First-principles data

Formula & Space group & System & Theory & Remark & Result \\
\hline
CoAl31Bi16Sb16 & #5 & - & r2SCAN+rVV10 & - & cell volume per atom 30.3 Å3/atom \\
Sc4HfN5 & #71 & - & GGA-PBEsol & 100% if the elements aren't told apart & proportion of the equilibrium particle surface occupied by the dominant facet type 67 % \\
Na2GeS3 & P21/c & - & HSE & - & theoretical E_g (direct) 3.64 eV; theoretical band gap in the presence of spin-orbit coupling 3.64 eV \\
CdSnSbP & Cc & (010) surface & r2SCAN+rVV10 & - & surface energy per unit area 0.65 J/m^2 \\
Ta4WMn & #123 & - & r²SCAN & - & mass per unit volume 16.27 g cm⁻³; energy relative to competing phases 29 meV per atom; atomisation energy per atom 7.23 eV/atom; electronic DOS g(E_F) 0.66 per eV per atom \\
Ba2BeN2 & #139 & - & r²SCAN & - & K_0 64 GPa \\
Ca2RhZn & P21/m & - & r²SCAN & - & E_f -0.42 eV/atom \\
Gd3SnO & #221 & - & r²SCAN & - & degree of elongation of the equilibrium particle shape 1; particle flatness (Wulff model) 1; proportion of the equilibrium particle surface occupied by the dominant facet type 38 %; ⟨γ⟩_Wulff 0.907 J/m^2; nanoparticle formation energy (size 5 nm) -1.427 eV/atom; particle sphericity from the Wulff construction 0.96 \\
Y2BC & #12 & (40-3)-oriented surface & vdW-DF3-opt2 & - & vacuum work function 3.28 eV \\
InHf4N3 & #194 & - & LDA & - & E_f -1.69 eV/atom \\
BaSrInNbO6 & #216 & - & r²SCAN & - & cell volume per atom 14.0 Å3/atom \\
Ruddlesden-Popper SrLa2Al2O7 & - & Cl interstitial defect & the study of a defect (r2SCAN, against HSE06's band edges) & - & ΔE_f of the defect at midgap under optimal growth conditions for its formation 4.63 eV; Cl_i formation energy (E_F at midgap, elemental Cl reference) 2.75 eV \\